First-principles data

polar orthorhombic (Pca21) ZrO2 with Ba on 3.12% of the cation sites and compensating vacancies on 1.56% of the O sites, (111) film at +3% biaxial strain, one quasi-random Zr31BaO63 cell, single domain, axis 1 the long one and 3 along the polarization as counted from fluorite by GGA-PBEsol (remark: not checked against measurements) → e33 -1.81 C/m2, e31 -3.14 C/m2, e32 -2.61 C/m2, e15 -0.56 C/m2, e24 0.66 C/m2
ZnO (wurtzite), Mg content 33.3% of cation sites, zero pressure, one Zn<sub>32</sub>Mg<sub>16</sub>O<sub>48</sub> SQS, single-domain state by GGA-PBEsol (remark: not checked against measurements) → e33 1.38 C/m2, e31 -0.64 C/m2, e15 -0.47 C/m2, e31,f -1.38 C/m2
AlN (wurtzite), Zn content 6.25% and W content 2.08% of cation sites, zero pressure, one Al<sub>44</sub>Zn<sub>3</sub>WN<sub>48</sub> SQS, single-domain state by r2SCAN meta-GGA (remark: not checked against measurements) → e33 1.48 C/m2, e31 -0.57 C/m2, e15 -0.28 C/m2, e31,f -1.02 C/m2
AlN (wurtzite), Zn content 16.7% and Zr content 16.7% of cation sites, (0001) thin film under -2% biaxial strain, one quasirandom Al<sub>32</sub>Zn<sub>8</sub>Zr<sub>8</sub>N<sub>48</sub> supercell, monodomain state by r2SCAN meta-GGA (remark: not checked against measurements) → e33 1.53 C/m2, e31 -0.75 C/m2, e15 -0.47 C/m2, e31,f -1.36 C/m2